vdW-DF-cx gives a (1 1 0)-oriented AuAgCuIn3 surface in C2/m, no. 12 (4.7 Å film) a calculated band gap of 0.0 eV.